{"compound": "amorphous SiO2 with 4.1 F per nm²", "system": "etch step (*O)2SiF2 + HF(g) + NH3(g) → (*O)SiF3 + *OH + NH3(g) (HF breaking the Si-O back bond, with NH3 as the proton's relay), at the Si that starts bonded to F at 1.56, F at 1.58, O at 1.60 and O at 1.61 Å, whose 1.61 Å bond breaks, 1.45 nm² cell", "method": "HSE06-D3(BJ)//r2SCAN+rVV10", "remark": "not checked against measurements; a lower adsorbed state, with the proton already passed, may exist; one patch of a glass that a learned potential made; one site of one small amorphous model; the surface is metastable, as it has a lower form", "ΔE_ads of the co-adsorbed reactant pair (negative if favorable) [eV]": -1.21}
{"compound": "(100) surface of Si₀.₅Ge₀.₅ in the 2×1 reconstruction with one H at each end of every dimer", "system": "etch step (*Ge)2Si(OH)2 + H2O(g) + H2O(g) → (*Ge)Si(OH)3 + *GeH + H2O(g) (H2O breaking the Si-Ge back bond, with a second H2O as the proton's relay; once the site has reacted with 1 H2O), 1.22 nm² slab cell, reaction at the Si with starting bonds of 1.64 and 1.65 Å to O and 2.38 and 2.39 Å to Ge, of which the 2.38 Å one is cleaved", "method": "HSE06-D3(BJ)//r2SCAN+rVV10 with a ωB97M-V cluster correction", "remark": "not checked against measurements; one random arrangement of the alloy", "ΔE_ads of the co-adsorbed reactant pair (negative if favorable) [eV]": -0.97, "ΣE(isolated products) − ΣE(isolated reactants) [eV]": -0.78, "final-state energy relative to the separated reactants (products still adsorbed) [eV]": -1.04, "desorption energy E_des of the volatile product [eV]": 0.26}
{"compound": "Si(111) with a full layer of Cl, one on each top Si atom", "system": "etch step (*Si)3SiCl + H2O(g) + H2O(g) → (*Si)3Si(OH) + HCl(g) + H2O(g) (H2O replacing Cl, with a second H2O as the proton's relay), 1.15 nm² surface cell", "method": "RPBE//r2SCAN+rVV10", "remark": "not checked against measurements", "pre-reaction coadsorption energy of both molecules, negative when bound [eV]": -0.09, "energy change of reaction, separated reactants to products after desorption [eV]": 0.03, "E(adsorbed products) − E(separated reactants) [eV]": -0.16, "combined desorption energy of the two gas-phase products [eV]": 0.19}
{"compound": "Ge(110) with a full layer of H, one on each top Ge atom", "system": "etch step (*Ge)GeF3 + HF(g) + NH3(g) → *GeH + GeF4(g) + NH3(g) (HF breaking the last Ge-Ge back bond, with NH3 as the proton's relay; once the site has reacted with 2 HF), 1.36 nm² surface cell", "method": "r2SCAN+rVV10", "remark": "not checked against measurements", "pre-reaction coadsorption energy of both molecules, negative when bound [eV]": -1.06, "energy change of reaction, separated reactants to products after desorption [eV]": -0.34, "E(adsorbed products) − E(separated reactants) [eV]": -0.83, "combined desorption energy of the two gas-phase products [eV]": 0.49}
{"compound": "NH₂/NH-terminated a-Si₃N₄ (4.3 NH₂ nm⁻², 4.3 NH nm⁻²)", "system": "etch step (*N)3Si(NH2) + HF(g) + H2O(g) → (*N)3SiF + H2O(g) + NH3(g) (HF replacing NH2, with H2O as the proton's relay), scission of the 1.72 Å bond at the Si with starting Si-N bonds of 1.72, 1.75, 1.77 and 1.77 Å, in-plane cell area 1.16 nm²", "method": "rev-vdW-DF2//r2SCAN+rVV10", "remark": "not checked against measurements; one patch of a glass that a learned potential made; one site of one small amorphous model; the surface is metastable, as it has a lower form", "ΔE_ads of the co-adsorbed reactant pair (negative if favorable) [eV]": -1.58}
{"compound": "hydroxylated α-Al2O3(0001), with 15.3 bridging OH per nm²", "system": "etch step *Al + *OH + HF(g) + NH3(g) → *Al-F + H2O(g) + NH3(g) (HF turning OH into H2O, with NH3 as the proton's relay), 1.37 nm² cell", "method": "rev-vdW-DF2//r2SCAN+rVV10", "remark": "not checked against measurements", "pre-reaction coadsorption energy of both molecules, negative when bound [eV]": -1.26, "energy of reaction at the most favorable site found, from isolated reactants to desorbed products [eV]": -0.70}
{"compound": "hydroxylated monoclinic HfO₂(1̄11), OH_t = 2.3 nm⁻² and OH_br = 2.3 nm⁻² (t = terminal, br = bridging)", "system": "etch step *Hf + *OH + HCl(g) + H2O(g) → *Hf-Cl + H2O(g) + H2O(g) (HCl turning OH into H2O, with H2O as the proton's relay), 1.31 nm² surface cell", "method": "r2SCAN+rVV10", "remark": "not checked against measurements", "pre-reaction coadsorption energy of both molecules, negative when bound [eV]": -1.55, "energy change of reaction, separated reactants to products after desorption [eV]": -0.14, "energy of reaction at the most favorable site found, from isolated reactants to desorbed products [eV]": -0.46, "E(adsorbed products) − E(separated reactants) [eV]": -2.81}
{"compound": "amorphous InGaZnO₄ with an OH coverage of 6.9 nm⁻²", "system": "etch step *In + *OH + HF(g) + HF(g) → *In-F + HF(g) + H2O(g) (HF turning OH into H2O, with a second HF as the proton's relay, with its F going to In), 1.16 nm² surface cell", "method": "ωB97M-V//r2SCAN+rVV10", "remark": "not checked against measurements; one patch of a glass that a learned potential made; the surface is metastable, as it has a lower form", "pre-reaction coadsorption energy of both molecules, negative when bound [eV]": -1.41, "energy change of reaction, separated reactants to products after desorption [eV]": -0.44, "E(adsorbed products) − E(separated reactants) [eV]": -1.69, "combined desorption energy of the two gas-phase products [eV]": 1.25}